DFT results

Boltzmann equation in the hybrid HSE06 predicts that NaCa3RuO6 in #167 (temperature: 300) (remark: without scattering by spins) has a mean lattice thermal conductivity at 300 K by the Boltzmann equation in HSE06 of 4.33 W/(m K), a lattice thermal conductivity in its worst direction at 300 K by the Boltzmann equation in HSE06 of 4.00 W/(m K) and a ratio of the best direction's lattice thermal conductivity to the worst's at 300 K by the Boltzmann equation in HSE06 of 1.25. Boltzmann equation in the hybrid HSE06 gives CdGaSbTe in #160 (temperature: 300) a mean lattice thermal conductivity at 300 K by the Boltzmann equation in HSE06 of 8.01 W/(m K), a lattice thermal conductivity in its worst direction at 300 K by the Boltzmann equation in HSE06 of 6.73 W/(m K), a ratio of the best direction's lattice thermal conductivity to the worst's at 300 K by the Boltzmann equation in HSE06 of 1.28, a mean width of the phonons, as a share of their frequency, at 300 K by the Boltzmann equation in HSE06 of 1.00 % and a share of the lattice thermal conductivity that is tunnelling between modes at 300 K by the Boltzmann equation in HSE06 of 0.00 %. Boltzmann equation in the hybrid HSE06 gives Sr2GaTaO6 in #87 (temperature: 300) a mean lattice thermal conductivity at 300 K by the Boltzmann equation in HSE06 of 4.05 W/(m K), a lattice thermal conductivity in its worst direction at 300 K by the Boltzmann equation in HSE06 of 3.75 W/(m K), a ratio of the best direction's lattice thermal conductivity to the worst's at 300 K by the Boltzmann equation in HSE06 of 1.24, a mean width of the phonons, as a share of their frequency, at 300 K by the Boltzmann equation in HSE06 of 3.36 % and a share of the lattice thermal conductivity that is tunnelling between modes at 300 K by the Boltzmann equation in HSE06 of 13.94 %. Boltzmann equation in the hybrid HSE06 gives CdInPSe in #160 (temperature: 300) a mean lattice thermal conductivity at 300 K by the Boltzmann equation in HSE06 of 12.31 W/(m K), a lattice thermal conductivity in its worst direction at 300 K by the Boltzmann equation in HSE06 of 11.17 W/(m K), a ratio of the best direction's lattice thermal conductivity to the worst's at 300 K by the Boltzmann equation in HSE06 of 1.15, a mean width of the phonons, as a share of their frequency, at 300 K by the Boltzmann equation in HSE06 of 1.27 % and a share of the lattice thermal conductivity that is tunnelling between modes at 300 K by the Boltzmann equation in HSE06 of 0.42 %. Boltzmann equation in the hybrid HSE06 gives Cu2CdSnSe3S in #8 (temperature: 300) a mean lattice thermal conductivity at 300 K by the Boltzmann equation in HSE06 of 4.96 W/(m K), a lattice thermal conductivity in its worst direction at 300 K by the Boltzmann equation in HSE06 of 4.50 W/(m K), a ratio of the best direction's lattice thermal conductivity to the worst's at 300 K by the Boltzmann equation in HSE06 of 1.18, a mean width of the phonons, as a share of their frequency, at 300 K by the Boltzmann equation in HSE06 of 4.11 % and a share of the lattice thermal conductivity that is tunnelling between modes at 300 K by the Boltzmann equation in HSE06 of 2.06 %. Boltzmann equation in the hybrid HSE06 predicts that ilmenite-type MgGeO3 in R-3 (temperature: 300) has a mean lattice thermal conductivity at 300 K by the Boltzmann equation in HSE06 of 16.26 W/(m K), a lattice thermal conductivity in HSE06 at 300 K in the worst direction of 13.7 W/(m K), a ratio of the best direction's lattice thermal conductivity to the worst's at 300 K by the Boltzmann equation in HSE06 of 1.29, a mean width of the phonons, as a share of their frequency, at 300 K by the Boltzmann equation in HSE06 of 1.21 % and a share of the lattice thermal conductivity that is tunnelling between modes at 300 K by the Boltzmann equation in HSE06 of 2.35 %. Boltzmann equation in the hybrid HSE06 predicts that CdRuO4 in P2/c (temperature: 300) (remark: without scattering by spins) has a mean lattice thermal conductivity at 300 K by the Boltzmann equation in HSE06 of 2.87 W/(m K), a lattice thermal conductivity in its worst direction at 300 K by the Boltzmann equation in HSE06 of 1.68 W/(m K) and a ratio of the best direction's lattice thermal conductivity to the worst's at 300 K by the Boltzmann equation in HSE06 of 2.57. Boltzmann equation in the hybrid HSE06 predicts that AgAsO3 in R-3 (temperature: 300) has a mean lattice thermal conductivity at 300 K by the Boltzmann equation in HSE06 of 3.60 W/(m K), a lattice thermal conductivity in its worst direction at 300 K by the Boltzmann equation in HSE06 of 0.99 W/(m K), a ratio of the best direction's lattice thermal conductivity to the worst's at 300 K by the Boltzmann equation in HSE06 of 4.96, a mean width of the phonons, as a share of their frequency, at 300 K by the Boltzmann equation in HSE06 of 3.45 % and a share of the lattice thermal conductivity that is tunnelling between modes at 300 K by the Boltzmann equation in HSE06 of 9.23 %. Boltzmann equation in the hybrid HSE06 predicts that FeAs4 in #12 (temperature: 300) has a mean lattice thermal conductivity at 300 K by the Boltzmann equation in HSE06 of 30.89 W/(m K), a lattice thermal conductivity in its worst direction at 300 K by the Boltzmann equation in HSE06 of 23.59 W/(m K), a ratio of the best direction's lattice thermal conductivity to the worst's at 300 K by the Boltzmann equation in HSE06 of 1.59, a mean width of the phonons, as a share of their frequency, at 300 K by the Boltzmann equation in HSE06 of 0.27 % and a share of the lattice thermal conductivity that is tunnelling between modes at 300 K by the Boltzmann equation in HSE06 of 0.12 %. Boltzmann equation in the hybrid HSE06+D3 gives InGeSe in R-3m (temperature: 300, grain: 20) a mean lattice thermal conductivity at 300 K by the Boltzmann equation in HSE06 of 12.04 W/(m K), a lattice thermal conductivity in its worst direction at 300 K by the Boltzmann equation in HSE06 of 2.76 W/(m K), a ratio of the best direction's lattice thermal conductivity to the worst's at 300 K by the Boltzmann equation in HSE06 of 6.05, a mean width of the phonons, as a share of their frequency, at 300 K by the Boltzmann equation in HSE06 of 0.55 %, a share of the lattice thermal conductivity that is tunnelling between modes at 300 K by the Boltzmann equation in HSE06 of 0.34 % and a mean lattice thermal conductivity in grains of 20 nm at 300 K by the Boltzmann equation in HSE06 of 2.855 W/(m K). Boltzmann equation in the hybrid HSE06 gives Zn2NiSeO6 in #146 (temperature: 300, grain: 20) (remark: without scattering by spins) a mean lattice thermal conductivity at 300 K by the Boltzmann equation in HSE06 of 4.92 W/(m K), a lattice thermal conductivity in its worst direction at 300 K by the Boltzmann equation in HSE06 of 3.54 W/(m K), a ratio of the best direction's lattice thermal conductivity to the worst's at 300 K by the Boltzmann equation in HSE06 of 1.58 and a mean lattice thermal conductivity in HSE06 at 300 K in grains of 20 nm of 2.3 W/(m K). Boltzmann equation in the hybrid HSE06 predicts that Sr2OsH6 in Fm-3m (temperature: 300) has a mean lattice thermal conductivity at 300 K by the Boltzmann equation in HSE06 of 12.74 W/(m K), a lattice thermal conductivity in its worst direction at 300 K by the Boltzmann equation in HSE06 of 12.74 W/(m K), a ratio of the best direction's lattice thermal conductivity to the worst's at 300 K by the Boltzmann equation in HSE06 of 1.00, a mean width of the phonons, as a share of their frequency, at 300 K by the Boltzmann equation in HSE06 of 2.58 % and a share of the lattice thermal conductivity that is tunnelling between modes at 300 K by the Boltzmann equation in HSE06 of 1.14 %. Boltzmann equation in the hybrid HSE06 predicts that Hg2CdTe2S in #36 (temperature: 300) has a mean lattice thermal conductivity at 300 K by the Boltzmann equation in HSE06 of 0.967 W/(m K), a lattice thermal conductivity in its worst direction at 300 K by the Boltzmann equation in HSE06 of 0.88 W/(m K), a ratio of the best direction's lattice thermal conductivity to the worst's at 300 K by the Boltzmann equation in HSE06 of 1.24, a mean width of the phonons, as a share of their frequency, at 300 K by the Boltzmann equation in HSE06 of 4.81 % and a share of the lattice thermal conductivity that is tunnelling between modes at 300 K by the Boltzmann equation in HSE06 of 7.65 %. Boltzmann equation in the hybrid HSE06 gives NaMgSb in #129 (temperature: 300) a mean lattice thermal conductivity at 300 K by the Boltzmann equation in HSE06 of 2.25 W/(m K), a lattice thermal conductivity in its worst direction at 300 K by the Boltzmann equation in HSE06 of 1.51 W/(m K), a ratio of the best direction's lattice thermal conductivity to the worst's at 300 K by the Boltzmann equation in HSE06 of 1.73, a mean width of the phonons, as a share of their frequency, at 300 K by the Boltzmann equation in HSE06 of 3.92 % and a share of the lattice thermal conductivity that is tunnelling between modes at 300 K by the Boltzmann equation in HSE06 of 4.23 %. Boltzmann equation in the hybrid HSE06 gives MnV2O5 in #63 (temperature: 300) (remark: without scattering by spins) a mean lattice thermal conductivity at 300 K by the Boltzmann equation in HSE06 of 4.87 W/(m K), a lattice thermal conductivity in HSE06 at 300 K in the worst direction of 3.45 W/(m K) and a ratio of the lattice thermal conductivity in HSE06 at 300 K in the best direction to that in the worst of 1.73. Boltzmann equation in the hybrid HSE06 gives chalcopyrite AgGaTe2 (temperature: 300) a mean lattice thermal conductivity at 300 K by the Boltzmann equation in HSE06 of 2.09 W/(m K), a lattice thermal conductivity in its worst direction at 300 K by the Boltzmann equation in HSE06 of 2.09 W/(m K), a ratio of the best direction's lattice thermal conductivity to the worst's at 300 K by the Boltzmann equation in HSE06 of 1.00 and a mean width of the phonons, as a share of their frequency, at 300 K by the Boltzmann equation in HSE06 of 2.59 %. When AgGaTe2 (I-42d) is measured, the thermal conductivity is 1 W/(m K) (chalcopyrite, 300 K).